DFT results

Calculations on calcium substituting for aluminum next to a vacant nitrogen site (Ca<sub>Al</sub>–Va<sub>N</sub>) in w-aluminum nitride (charge +1, spin 1/2, about Cs symmetry, nucleus: Al with 4 N at 1.85 to 1.91 Å, 2.94 Å from the atom with the most spin, mean of 2 alike) with HSE06 (remark: the isotropic part lacks core polarization) yield a principal ²⁷Al hyperfine value (smallest in size) of 8.64 MHz, a principal ²⁷Al hyperfine value (middle in size) of 8.73 MHz and a principal ²⁷Al hyperfine value (largest in size) of 11.0 MHz.

Calculations on gallium substituting for aluminum next to silicon substituting for aluminum (Ga<sub>Al</sub>–Si<sub>Al</sub>) in sapphire (aluminium oxide) (charge 0, spin 1/2, about C3 symmetry, nucleus: Al with 6 O at 1.83 to 2.00 Å, 3.77 Å from the atom with the most spin, mean of 3 alike) with HSE06 (remark: this charge is never the stable one; the isotropic part lacks core polarization) yield a principal ²⁷Al hyperfine value (smallest in size) of 6.17 MHz, a principal ²⁷Al hyperfine value (middle in size) of 6.59 MHz and a principal ²⁷Al hyperfine value (largest in size) of 7.43 MHz.